| Formula | Case | Theory | Remark | Binding energy to the surface (negative if bound) [eV] |
|---|---|---|---|---|
| CF2/α-quartz SiO2(0001), geminal silanol density 9.7 nm⁻² | adsorbed without dissociation, 0.70/nm² | HSE06-D3//r²SCAN+rVV10 | the same calculation in r2SCAN+rVV10 missed its lab check; at best metastable, as a reacted form is lower in r2SCAN+rVV10 | -0.31 |